First-principles data

- Ge7Si2C3 (space group Cm, No. 8), neutral silicon-on-germanium antisite (site 4 of 7), supercell size: 36 atoms, reference: pure elements: vdW-DF3-opt2 (remark: doubtful: it includes the strain energy of another functional's geometry) formation enthalpy -0.63 eV
- Pd2CuIn4 (space group R-3m, No. 166), neutral indium-site vacancy (6-fold site), supercell size: 28 atoms, reference: pure elements: PBEsol formation enthalpy 2.18 eV
- Ba2MgAg2 (space group P4/mbm, No. 127), neutral interstitial silver, supercell size: 30 atoms, reference: pure elements: PET-MAD-S 1.6 (machine-learned potential) formation enthalpy 0.21 eV
- Fe4Co3Ni (space group Pmmm), neutral Co-on-Ni antisite, 32-atom cell, from the pure elements: r2SCAN+rVV10 formation enthalpy -0.55 eV
- Li5CuO4 (space group C2/m, No. 12), neutral copper-site vacancy, supercell size: 40 atoms, reference: pure elements: r2SCAN-L (remark: doubtful: it includes the strain energy of another functional's geometry) formation enthalpy 5.19 eV
- TiWRh3Co3 (space group P-4m2, No. 115), neutral cobalt-site vacancy (next to 4 Co, 4 Rh and 4 W), supercell size: 32 atoms, reference: pure elements: TM (remark: doubtful: it includes the strain energy of another functional's geometry) formation enthalpy 2.70 eV
- TiAu2Sn (space group P4/mmm, No. 123), neutral gold-site vacancy, supercell size: 32 atoms, reference: pure elements: r2SCAN formation enthalpy 0.73 eV
- MgMoPd6 (space group P4/mmm, No. 123), neutral magnesium-site vacancy, supercell size: 32 atoms, reference: pure elements: PET-OMat-S (machine-learned potential) formation enthalpy 2.97 eV
- Ca8AuBi5 (space group I-4), neutral Bi vacancy (site 1 of 2), 28-atom cell, from the pure elements: HSE06 (remark: doubtful: it includes the strain energy of another functional's geometry) formation enthalpy 2.83 eV
- Ti3PtSi4 (space group Pm, No. 6), neutral silicon-site vacancy (site 3 of 4), supercell size: 32 atoms, reference: pure elements: r2SCAN formation enthalpy 0.79 eV
- TaSn2 (space group P3112), neutral Sn vacancy, 27-atom cell, Ta-rich: PBEsol formation enthalpy 1.18 eV
- Ru5Al6 (space group C2/m, No. 12), neutral aluminum-site vacancy (6-fold site), aluminum-rich, 33 atoms/cell: PBEsol (remark: doubtful: it relaxed to a cell whose proportions differ from the given one's by over 8%) formation enthalpy 4.10 eV